[r2SCAN+rVV10] P4/mbm Mo3B2(100) on P21/c Co2Al9(001), fit 2: ideal work of separation = 5.04 J/m^2, shortest nearest-neighbor distance across the interface = 2.11 Å, Φ(Mo3B2) − Φ(Co2Al9) = -0.495 eV
[r2SCAN+rVV10] Pmc21 InGaN2(100) [wurtzite (11-20)] on P63mc ZnO(11-20), fit 2: ideal work of separation = 3.42 J/m^2, shortest nearest-neighbor distance across the interface = 1.93 Å, interface dipole barrier = 0.595 eV